- FeCoPt2 (I4/mmm), (100) surface, 9.4 Å film: r²SCAN net magnetization 1.5 μB/atom
- tetragonal ScCo4Sb2 (#136), (100) surface plane, 7.3 Å slab: LDA net magnetization 0.8 μB/atom
- Mn3Sn2, (10-11) surface slab, ≈9 Å thick, Sn → Pb substitution at the outermost Sn sites: PBEsol (remark: doubtful) net magnetization 0.1 μB/atom
- rhombohedral Ru5Co (#155), (10-10) surface plane, 6.6 Å slab: HSE06 net magnetization 0.9 μB/atom
- cubic Ca3FeO4 (#221): EV93 net magnetization 0.5 μB/atom
- hexagonal Ca5Ir3S9O3 (#189): vdW-DF-cx net magnetization 0.0 μB/atom
- monoclinic Fe8Al2Si (#12), (100) surface plane, 10.0 Å slab: PBEsol net magnetization 1.5 μB/atom
- monoclinic MnIr2Ga4 (#12): HISS net magnetization 0.5 μB/atom
- CoPt4, (10-11) surface slab, ~7 Å slab cut parallel to {733} of the cubic parent structure, with Pd occupying the outermost Pt sites: r²SCAN net magnetization 0.6 μB/atom
- tetragonal IrRhCoAl3 (#99): PBEsol net magnetization 0.0 μB/atom
- Fe2Pt2Ni5 (C2/m): r2SCAN+rVV10 net magnetization 1.2 μB/atom
- cubic TaNbMoCr (#216), (110) surface plane, 6.6 Å slab: PBEsol net magnetization 0.2 μB/atom